First-principles data

formula	symmetry	case	method	remark	result
H-covered Ru(0001) (θ = 1 ML, fcc sites)	-	C atom (in C8H21HfO4; bonded to 2 H, O and C; C-O 1.45 Å, C-C 1.51 Å) of reacted Hf(OEt)4 (turned into C8H21HfO4 (with H from the slab, on Ru)), coverage = 0.63/nm2	r2SCAN on r2SCAN+rVV10 geometries	other products may be lower	initial-state Bader charge of C (no core hole) 0.44 e; net Bader charge of the core-ionized carbon atom, core-hole charge included -0.62 e; increase in the adsorbate's Bader electron population with the core hole (an overestimate of the charge transfer) 0.32
aqueous cleavage of the Si-N bond of Si(SiH3)3-NHSiH3 (a cluster model of silicon-rich nitride) by F⁻	-	associative pathway, 3 additional explicit waters, etchant concentration 1 mol/L	ωB97M-V/C-PCM//B3LYP-D4	this method missed its lab check; the change with temperature is unreliable; the vibrations don't confirm a saddle; ωB97M-V's Si-N barriers are far below those from measured etch rates	log10 of the pseudo-first-order Eyring rate constant per bond in s⁻¹ at 80 °C and 1 mol/L etchant -0.5
amorphous HfO2 surface with 6.7 OH per square nanometre	-	one impact of a neutral 25 eV Ar atom, perpendicular impact on a slab at 0 K, lateral offsets of 1.81 Å from H lying 0.8 Å below the uppermost host atom and 1.95 Å from O lying 1.2 Å below it, depth negative above that atom	r2SCAN molecular dynamics	one trajectory, not a mean; a learned potential made the glass	instantaneous penetration depth of the projectile at 1.2 fs -1.54 Å; instantaneous penetration depth of the projectile at 7.1 fs -0.89 Å; instantaneous penetration depth of the projectile at 13 fs -0.25 Å; instantaneous penetration depth of the projectile at 19 fs 0.40 Å; instantaneous penetration depth of the projectile at 25.1 fs 1.03 Å; instantaneous penetration depth of the projectile at 31.2 fs 1.67 Å
near-interface carbon interstitial in Al2O3/4H-SiC(0001)	-	0.7 Å into the amorphous Al2O3 from interface 1, the Si face, (0001), of 4H-SiC against Al2O3, bonded to 1 C + 3 Si at charge +2, bonded to 4 Si at charge -2	r2SCAN meta-GGA	one site in one model; includes a wider rearrangement of the stack; the defect moves or rebonds away from this site; its depth differs with its charge; the same calculation in HSE06 missed its lab check	Hubbard U of the defect level, U_eff, with q = +1 as the middle charge state -1.57 eV
4H-SiC	P63mc	Mg on Si's site next to Ti on Si's site, 4H polytype, charge 0, C1 symmetry, local vibrational mode: the highest of 4, mostly of atoms other than the defect's Mg, in a phonon gap	r2SCAN meta-GGA	its lab check passed, but had no case like this; the ground state's spin is unsure	harmonic isotopic frequency shift on replacing ²⁴Mg with ²⁶Mg at the defect's Mg site -2.2 cm⁻¹; change in harmonic vibrational frequency when carbon-13 replaces one carbon-12 atom 2.05 Å from the defect's magnesium -16.0 cm⁻¹
cluster of 2 Nb atoms on the bare GaN(10-10) surface	-	-	r2SCAN+rVV10	this method missed its lab check; reactions weren't searched for, so a lower one may exist	ΔE (surface-bond-breaking vs lowest-energy intact configuration) -0.73 eV
antipolar orthorhombic (Pbca) Hf0.5Zr0.5O2 doped with 6.25 cat.% Mg, charge-compensated by oxygen vacancies on 3.12% of the O sites	-	on a (111) polar-phase template at 0% epitaxial strain, in its own energetically favored orientation, one Hf15Zr15Mg2O62 quasirandom configuration	HSE06 on r2SCAN+rVV10 geometries	not checked against measurements	calculated bandgap energy (counting any defect levels) 5.37 eV
wurtzite ZnO co-doped with Na (4.17% of cation sites) and Ga (4.17% of cation sites)	-	fully relaxed, single Zn44Na2Ga2O48 SQS	HSE06 on r2SCAN+rVV10 geometries	this method missed its lab check	calculated bandgap energy (counting any defect levels) 2.51 eV
magnesium oxide	-	complex of a vacant O site and Ga incorporated on the Mg sublattice, charge -1, atom: Mg with 5 O at 2.10 to 2.14 Å, 2.1 Å from the defect	r2SCAN ΔSCF	such values missed their lab check, which had only other elements; the frozen core may make Mg's shifts 10 to 20% too large	initial-state contribution to the Mg 2p core-level shift relative to the perfect crystal -0.52 eV
α-cristobalite SiO2(101) with a single-silanol density of 4.9 nm⁻²	-	band of the O-H stretch of OH bonded to C and Hf (one mode per cell) at the reacting site after the step O-HfCl3* + glycol → O-HfCl2(OCH2CH2OH)* + HCl (earlier: HfCl4 binds at O-H and loses Cl as HCl), computational cell 1.6 nm² in area	rev-vdW-DF2	not checked against measurements; the product may have lower forms	IR band intensity per simulation cell (electric field along the surface normal) 37 km/mol
missing Si atom close to the Si2N2O/Si(001) heterointerface	-	3.5 Å into the Si from interface 1, at a site bonded to 4 Si	TASK	one site in one model; one charge is only metastable; a broken-symmetry spin state; the same calculation in HSE06 missed its lab check	energy of the +1/0 charge transition level above the valence-band maximum of silicon -0.21 eV
cobalt disilicide	Fm-3m	antisite disorder, long-range order 0.50, with 1 for full order and 0 for random, initialized ferromagnetically, frozen ions, averaged over crystal directions	LDA + Kubo-Greenwood on PBEsol geometries	not checked against measurements; the lattice partly rebuilt itself on relaxing; a cell changed shape, which a film might not allow; not fully relaxed	residual electrical resistivity of the up-spin subband alone (initial moments taken as spin up) 370 micro-ohm cm; single-spin-channel residual resistivity ρ0 (spin antiparallel to the initial magnetisation) 380 micro-ohm cm
bare Ge(100) p(2×2) surface with tilted dimers	-	Zr atom (in Cl3Zr; bonded to 3 Cl, and to 3 Ge of the surface) of the adsorbed product of the step ZrCl4 → ZrCl3* + Cl*, coverage = 0.78/nm2	r2SCAN on r2SCAN+rVV10 geometries	the product may have lower forms; less sure, as electrons probably drifted into a level that the hole pulls down	net Bader charge of the core-ionized zirconium atom, core-hole charge included 1.70 e; increase in the adsorbate's Bader electron population with the core hole (an overestimate of the charge transfer) 0.88
bixbyite yttrium oxide	-	Zr incorporated on the Y sublattice, charge 0, spin 1/2, on the Y site with 6 O at a mean 2.28 Å, about C3 symmetry, nucleus: O with 4 Y at 2.24 to 2.31 Å, 4.09 Å from the atom with the most spin, mean of 3 alike	DD-PBE0 on HSE06 geometries	-	¹⁷O isotropic hyperfine coupling constant -8.16 MHz; uniaxial hyperfine constant b of the oxygen-17 nucleus (A∥ = a + 2b) -1.87 MHz; e²qQ/h for ¹⁷O -0.80 MHz; site spin magnetisation (Voronoi-cell integration) 0.034 electrons
gaseous ScH(iPr)2	-	name: hydridodiisopropylscandium	ωB97X-D3(BJ)	-	Sc partial atomic charge (Hirshfeld) 0.44 e; Hirshfeld charge of the monatomic H ligand on the Sc center -0.27 e; Hirshfeld charge on each isopropyl ligand -0.09 e
Mo substitution for Al at the coincidence-lattice interface between NiAl(110) and O-terminated α-quartz SiO2(0001)	-	areal solute density 1/1.74 nm⁻², commensurate 15:8 surface cells, θ = 30°, ε(SiO2) = 2.9%, 0.8%	r2SCAN meta-GGA	this method missed its lab check; an idealized interface, with no sites tried inside the SiO2; the partner has distorted; the conductor would break within itself first; the fracture surfaces are metastable; the bare oxygen-rich face may have a lower form	change in Griffith work of interfacial separation per solute atom (Rice-Wang, negative if embrittling), solute on the NiAl fracture surface -0.04 eV; ΔW_sep/A, solute on the NiAl fracture surface 0.00 J m-2
MoF6(g) + (14/3) SiH3Cl(g) ⟶ MoSi2(s) + (7/6) SiCl4(g) + (3/2) SiF4(g) + 7 H2(g)	-	-	ωB97M-V with measured sublimation enthalpies and rev-vdW-DF2's formation energy of the solid	this method missed its lab check	enthalpy of reaction at 298 K -10.58 eV
pre-reaction complex of the gas-phase ligand exchange TaH3Br2 + BH3 → TaH4Br + BH2Br	-	singlet state	PBE0-D3(BJ)//ωB97X-D3(BJ)	not checked against measurements	enthalpy change from the free reactants at 298 K -222.0 kJ/mol
non-crystalline In–Ga–Zn oxide with [In]:[Ga]:[Zn] = 2:1:2	-	In atom (neighbours O at 2.10, 2.14 and 2.17 Å; nearest metal Ga at 2.96 Å; 1.73 Å from the defect) with the most spin in its sphere at an O vacancy holding one H (charge 0; as H on metal; the missing O was bonded to 2 In and 1 Ga; nearest metals Ga at 1.6 Å, In at 1.7 Å, Ga at 3.3 Å, In at 3.4 Å and Zn at 3.5 Å)	r2SCAN meta-GGA	not checked against measurements; a learned potential made the glass; it may ionize in a larger cell; this method's Ga and In couplings were 30 to 70% too small in two measured radicals; the isotropic part lacks core polarization; this form is never the stable one in HSE06	Fermi contact term for ¹¹⁵In 6171 MHz; ¹¹⁵In hyperfine interaction along the principal axis of weakest coupling 6081 MHz; intermediate-magnitude principal value of the ¹¹⁵In hyperfine tensor 6083 MHz; principal value of A(¹¹⁵In) with the largest magnitude 6348 MHz
gaseous SbCl2(NCO)	-	name: dichloro(isocyanato)antimony	binary-encounter-Bethe (BEB) theory on G0W0 levels//ωB97X-D3(BJ)	not checked against measurements	electron-impact TICS at 12 eV 0.210 Å²; electron-impact TICS at 15 eV 1.99 Å²; electron-impact TICS at 20 eV 5.46 Å²; electron-impact TICS at 30 eV 10.4 Å²; electron-impact TICS at 50 eV 14.4 Å²; electron-impact TICS at 70 eV 15.2 Å²
the gas-phase dissociation TaO(OH)(OtBu)2⁻ (in loosely held pieces) → Ta(OH)(OtBu)2⁻ + O	-	-	ωB97M-V//ωB97X-D3(BJ)	not checked against measurements; the ion is at best metastable	dissociation energy at 0 K 8.13 eV
the reaction cyclo[CH(CH2CH3)CH2CH2CH2CH2]* → cyclo[C(CH2CH3)CH2CH2CH2CH2]* + H* on Rh(100)	-	-	RPBE//rev-vdW-DF2	the reactant is unbound in this method, so this means little	activation energy from the adsorbed reactant 1.10 eV
anatase TiO2 (I41/amd) with H on 3.12% of the O sites (1.8×10²¹ cm⁻³)	-	periodic array of neutral dopants, at the undoped r2SCAN lattice, no spin-orbit coupling	r2SCAN meta-GGA	not checked against measurements	v_doped/v_undoped (band velocity at the Fermi surface, supercell folding corrected) 0.86; Bloch character of the unfolded band at the Fermi energy 94 %; relative H weight in the band's Fermi-surface states 0.0 %; percentage contribution of the replaced atom to the undoped band at the Fermi level 0.1 %
the reaction CHCHCCO* → CHCHC* + CO* on Ir(100)	-	-	harmonic transition-state theory on RPBE//rev-vdW-DF2	-	log10 kf(200 °C) in s⁻¹ 8.9; log10 kf(300 °C) in s⁻¹ 9.7; log10 kf(400 °C) in s⁻¹ 10.2; log10 kb (s⁻¹ per site, unit coverages) at 300 °C 1.9